Computed values

Formula	Symmetry	Theory	Remark	Result
Ba2GeTe3	P-3m1	r2SCAN meta-GGA	-	polycrystalline shear modulus in the Voigt-Reuss-Hill approximation 20.22 GPa; E<sub>Hill</sub> 51.44 GPa; elastic stiffness coefficient c<sub>11</sub> 60.95 GPa; elastic stiffness coefficient c<sub>12</sub> 18.52 GPa; elastic stiffness coefficient c<sub>13</sub> 30.35 GPa
silver bifluoride (AgHF<sub>2</sub>)	#194	DFT (PBEsol)	-	polycrystalline shear modulus in the Voigt-Reuss-Hill approximation 3.66 GPa; E<sub>Hill</sub> 10.69 GPa; elastic stiffness coefficient c<sub>11</sub> 46.63 GPa; elastic stiffness coefficient c<sub>12</sub> 40.68 GPa; elastic stiffness coefficient c<sub>13</sub> 46.49 GPa
Ta3GaC2	P63/mmc	PET-OMAD-S (machine-learned potential)	-	polycrystalline shear modulus in the Voigt-Reuss-Hill approximation 111.9 GPa; E<sub>Hill</sub> 285.6 GPa; elastic stiffness coefficient c<sub>11</sub> 335.7 GPa; elastic stiffness coefficient c<sub>12</sub> 120.7 GPa; elastic stiffness coefficient c<sub>13</sub> 171.1 GPa; elastic stiffness coefficient c<sub>33</sub> 319.1 GPa
Gd3 Hf1 O1	#115	MACE-MPA-0 (machine-learned potential)	-	polycrystalline shear modulus in the Voigt-Reuss-Hill approximation 42.01 GPa; E<sub>Hill</sub> 108.8 GPa; maximum phonon frequency at Γ (simulation cell) 354.4 cm-1; Poisson's ratio ν<sub>H</sub> in the Hill approximation 0.294; longitudinal acoustic velocity (polycrystalline average) 3.884 km/s; transverse wave speed c<sub>T</sub> in a polycrystalline solid 2.096 km/s
Cu2 Nb1	#139	MACE-MPA-0 (machine-learned potential)	-	polycrystalline shear modulus in the Voigt-Reuss-Hill approximation 48.11 GPa; E<sub>Hill</sub> 129.6 GPa; elastic stiffness coefficient c<sub>11</sub> 174.0 GPa; elastic stiffness coefficient c<sub>12</sub> 120.9 GPa; elastic stiffness coefficient c<sub>13</sub> 123.7 GPa; elastic stiffness coefficient c<sub>33</sub> 186.0 GPa
InPd4BiSb2	P1	PET-OMat-S (machine-learned potential)	-	polycrystalline shear modulus in the Voigt-Reuss-Hill approximation 23.06 GPa; E<sub>Hill</sub> 63.83 GPa; maximum phonon frequency at Γ (simulation cell) 191.9 cm-1; E − E(Imm2 ordering) -8.483 meV atom⁻¹; Poisson's ratio ν<sub>H</sub> in the Hill approximation 0.384; longitudinal acoustic velocity (polycrystalline average) 3.575 km/s
Ga2 Mg3 O6	#160	MACE-MPA-0 (machine-learned potential)	-	polycrystalline shear modulus in the Voigt-Reuss-Hill approximation 45.58 GPa; E<sub>Hill</sub> 123.6 GPa; elastic stiffness coefficient c<sub>11</sub> 205.8 GPa; elastic stiffness coefficient c<sub>12</sub> 137.8 GPa; elastic stiffness coefficient c<sub>13</sub> 89.68 GPa; elastic stiffness coefficient c<sub>33</sub> 243.0 GPa
MgLa2SiO6	R-3	DFT (PBEsol)	doubtful: two programs disagree under PBEsol	polycrystalline shear modulus in the Voigt-Reuss-Hill approximation 70.25 GPa; E<sub>Hill</sub> 186.0 GPa; elastic stiffness coefficient c<sub>12</sub> 153.1 GPa; Poisson's ratio ν<sub>H</sub> in the Hill approximation 0.324; longitudinal acoustic velocity (polycrystalline average) 6.465 km/s; transverse wave speed c<sub>T</sub> in a polycrystalline solid 3.299 km/s
ordered Hg<sub>0.125</sub>Mg<sub>0.875</sub>S<sub>0.75</sub>Se<sub>0.25</sub>	#156	PET-OMat-S (machine-learned potential)	-	polycrystalline shear modulus in the Voigt-Reuss-Hill approximation 17.28 GPa; E<sub>Hill</sub> 46.57 GPa; elastic stiffness coefficient c<sub>11</sub> 75.40 GPa; elastic stiffness coefficient c<sub>12</sub> 42.60 GPa; elastic stiffness coefficient c<sub>13</sub> 34.54 GPa; elastic stiffness coefficient c<sub>33</sub> 84.77 GPa
Cd1 Li2 S2 Se2 Si1	#7	SevenNet-l3i5 (machine-learned potential)	-	polycrystalline shear modulus in the Voigt-Reuss-Hill approximation 15.01 GPa; E<sub>Hill</sub> 39.56 GPa; maximum phonon frequency at Γ (simulation cell) 499.6 cm-1; E − E(Fmm2 ordering) -3.998 meV atom⁻¹; Poisson's ratio ν<sub>H</sub> in the Hill approximation 0.318; longitudinal acoustic velocity (polycrystalline average) 4.054 km/s
Ag1 Au2 Fr1 K2 P2	#12	PET-MAD-S 1.6+D3(BJ) (machine-learned potential)	-	polycrystalline shear modulus in the Voigt-Reuss-Hill approximation 11.71 GPa; E<sub>Hill</sub> 30.93 GPa; Poisson's ratio ν<sub>H</sub> in the Hill approximation 0.321; longitudinal acoustic velocity (polycrystalline average) 2.613 km/s; transverse wave speed c<sub>T</sub> in a polycrystalline solid 1.342 km/s; Debye temperature from elastic constants 148.1 K
ordered In<sub>0.25</sub>Al<sub>0.75</sub>P<sub>0.75</sub>As<sub>0.25</sub>	#156	MACE-MPA-0 (machine-learned potential)	-	polycrystalline shear modulus in the Voigt-Reuss-Hill approximation 36.89 GPa; E<sub>Hill</sub> 96.19 GPa; elastic stiffness coefficient c<sub>11</sub> 135.3 GPa; elastic stiffness coefficient c<sub>12</sub> 64.57 GPa; elastic stiffness coefficient c<sub>13</sub> 44.54 GPa; elastic stiffness coefficient c<sub>33</sub> 156.7 GPa
Sc4BSb2	I4/mmm	SevenNet-0 (machine-learned potential)	-	polycrystalline shear modulus in the Voigt-Reuss-Hill approximation 29.30 GPa; E<sub>Hill</sub> 77.70 GPa; elastic stiffness coefficient c<sub>11</sub> 126.4 GPa; elastic stiffness coefficient c<sub>12</sub> 34.90 GPa; elastic stiffness coefficient c<sub>13</sub> 51.92 GPa; elastic stiffness coefficient c<sub>33</sub> 144.3 GPa
Co2 Ni2 Pd3	#160	SevenNet-l3i5 (machine-learned potential)	-	polycrystalline shear modulus in the Voigt-Reuss-Hill approximation 64.96 GPa; E<sub>Hill</sub> 175.0 GPa; elastic stiffness coefficient c<sub>11</sub> 302.8 GPa; elastic stiffness coefficient c<sub>12</sub> 141.9 GPa; elastic stiffness coefficient c<sub>13</sub> 127.3 GPa; elastic stiffness coefficient c<sub>33</sub> 319.3 GPa
Ba3 N2 Ni1 O1	#123	SevenNet-l3i5 (machine-learned potential)	-	polycrystalline shear modulus in the Voigt-Reuss-Hill approximation 21.79 GPa; E<sub>Hill</sub> 57.94 GPa; elastic stiffness coefficient c<sub>11</sub> 86.60 GPa; elastic stiffness coefficient c<sub>12</sub> 42.10 GPa; elastic stiffness coefficient c<sub>13</sub> 37.71 GPa; elastic stiffness coefficient c<sub>33</sub> 103.2 GPa
Cd3 Mg2 Se6 Zn1	#10	SevenNet-0 (machine-learned potential)	-	polycrystalline shear modulus in the Voigt-Reuss-Hill approximation 18.18 GPa; E<sub>Hill</sub> 45.55 GPa; Poisson's ratio ν<sub>H</sub> in the Hill approximation 0.252; longitudinal acoustic velocity (polycrystalline average) 3.146 km/s; transverse wave speed c<sub>T</sub> in a polycrystalline solid 1.810 km/s; Debye temperature from elastic constants 210.2 K
In3 Pd4 Sn3	#2	PET-OMat-S (machine-learned potential)	-	polycrystalline shear modulus in the Voigt-Reuss-Hill approximation 22.62 GPa; E<sub>Hill</sub> 61.86 GPa; maximum phonon frequency at Γ (simulation cell) 173.2 cm-1; E − E(P2/c ordering) -1.699 meV atom⁻¹; Poisson's ratio ν<sub>H</sub> in the Hill approximation 0.368; longitudinal acoustic velocity (polycrystalline average) 3.500 km/s
In2 Ni9 Zn1	#123	PET-OMat-S (machine-learned potential)	-	polycrystalline shear modulus in the Voigt-Reuss-Hill approximation 59.96 GPa; E<sub>Hill</sub> 160.1 GPa; elastic stiffness coefficient c<sub>11</sub> 207.7 GPa; elastic stiffness coefficient c<sub>12</sub> 135.6 GPa; elastic stiffness coefficient c<sub>13</sub> 142.1 GPa; elastic stiffness coefficient c<sub>33</sub> 197.2 GPa
ordered Mg<sub>0.25</sub>Hg<sub>0.5</sub>Zn<sub>0.25</sub>Te	#82	MACE-MPA-0 (machine-learned potential)	-	polycrystalline shear modulus in the Voigt-Reuss-Hill approximation 15.11 GPa; E<sub>Hill</sub> 39.88 GPa; elastic stiffness coefficient c<sub>11</sub> 48.96 GPa; elastic stiffness coefficient c<sub>12</sub> 30.19 GPa; elastic stiffness coefficient c<sub>13</sub> 30.94 GPa; elastic stiffness coefficient c<sub>33</sub> 49.19 GPa
In1 Pa1 Ru2	#225	DFT (PBEsol)	-	polycrystalline shear modulus in the Voigt-Reuss-Hill approximation 24.87 GPa; E<sub>Hill</sub> 71.50 GPa; elastic stiffness coefficient c<sub>11</sub> 220.1 GPa; elastic stiffness coefficient c<sub>12</sub> 174.9 GPa; elastic stiffness coefficient c<sub>44</sub> 26.53 GPa; Poisson's ratio ν<sub>H</sub> in the Hill approximation 0.437
Hf2 Ir3 Ni3	#47	MACE-MPA-0 (machine-learned potential)	-	polycrystalline shear modulus in the Voigt-Reuss-Hill approximation 115.2 GPa; E<sub>Hill</sub> 294.4 GPa; Poisson's ratio ν<sub>H</sub> in the Hill approximation 0.278; longitudinal acoustic velocity (polycrystalline average) 4.848 km/s; transverse wave speed c<sub>T</sub> in a polycrystalline solid 2.691 km/s; Debye temperature from elastic constants 366.1 K
Ir1 Re3	#221	SevenNet-0 (machine-learned potential)	-	polycrystalline shear modulus in the Voigt-Reuss-Hill approximation 42.12 GPa; E<sub>Hill</sub> 121.6 GPa; elastic stiffness coefficient c<sub>11</sub> 421.4 GPa; elastic stiffness coefficient c<sub>12</sub> 332.5 GPa; elastic stiffness coefficient c<sub>44</sub> 40.61 GPa; Poisson's ratio ν<sub>H</sub> in the Hill approximation 0.444
Be1 Mg3 S2 Se2	#160	PET-MAD-S 1.6+D3(BJ) (machine-learned potential)	-	polycrystalline shear modulus in the Voigt-Reuss-Hill approximation 22.12 GPa; E<sub>Hill</sub> 58.93 GPa; elastic stiffness coefficient c<sub>11</sub> 92.43 GPa; elastic stiffness coefficient c<sub>12</sub> 40.42 GPa; elastic stiffness coefficient c<sub>13</sub> 36.63 GPa; elastic stiffness coefficient c<sub>33</sub> 116.2 GPa
Nb1 Ni5 Ru1 W1	#25	MACE-MPA-0 (machine-learned potential)	-	polycrystalline shear modulus in the Voigt-Reuss-Hill approximation 91.92 GPa; E<sub>Hill</sub> 242.9 GPa; Poisson's ratio ν<sub>H</sub> in the Hill approximation 0.321; longitudinal acoustic velocity (polycrystalline average) 5.639 km/s; transverse wave speed c<sub>T</sub> in a polycrystalline solid 2.893 km/s; Debye temperature from elastic constants 413.6 K